tetragonal CaSrSn2O6 [P4/mmm] / DFT (PBEsol) / average electron effective mass 0.21 m₀